{"formula": "free-standing h-BN monolayer with one Cl2 molecule on it and a four-atom pore (one N and its three neighbours removed) whose 6 edge atoms are replaced by O", "case": "in its physisorption well", "xc": "r2SCAN+rVV10", "calculated HOMO–LUMO gap at the Γ point in a periodic sheet of 68 atoms [eV]": 2.93}
{"formula": "one H2O molecule on a suspended pristine bilayer of hexagonal SiO2", "case": "at the transition state for passing through", "xc": "HSE06-D3(BJ) on r2SCAN+rVV10 geometries", "calculated HOMO–LUMO gap at the Γ point in a periodic sheet of 84 atoms [eV]": 6.88}